{"compound": "trigonal AlGaInP3", "space_group": "P3m1, no. 156", "system": "cadmium on the indium site (Cd_In), 1 of 4 replaced", "method": "GGA-PBE", "remark": "doubtful: the moment doesn't fit the electron count, so bands are partly filled on this k-mesh", "cell spin magnetic moment [Bohr magnetons]": 0.552, "largest single-site spin moment (m_max) [Bohr magnetons]": 0.069}
{"compound": "trigonal Ge2SiSn", "space_group": "P3m1, no. 156", "system": "neutral lithium in an interstitial position (Li_i), cell size N_atoms = 36", "method": "DFT-LDA", "average DOS within approximately ±0.4 eV of the Fermi level [states/eV per atom]": 0.133}